We ran r²SCAN on Sn6MgCa (P4/mmm) and found that its mean Bader charge (Ca) is 1.33 e, its mean Bader charge (Mg) is 1.51 e and its mean Bader charge (Sn) is -0.47 e.
When Co2VTi (P4/mmm) is calculated with r²SCAN, the reflectance (450 nm) is 56 %, the reflectance (550 nm) is 53 %, the reflectance (633 nm) is 50 % and the reflectance (650 nm) is 49 %.